Calculations on Al$_{4}$AsP$_{3}$ in P$\bar{4}$m2, #115 with r²SCAN yield a volume of 21.1 Å³/atom.

Calculations on IrKS$_{2}$ in R3m, #160 with HSE06 yield a volume of 20.1 Å³/atom.